DFT results

compound	space group	functional	result
WMoSe3Te	P2/m	PBE+D3(BJ)	lattice constant a 5.761 Å; lattice constant b 3.338 Å; lattice constant c 13.07 Å; density 8.515 g/cm³; mean distance to the nearest neighbour 2.561 Å; β of the conventional cell 90.96 °
LaAgZnAs2	P3m1	PBEsol	lattice constant a 4.290 Å; lattice constant c 6.898 Å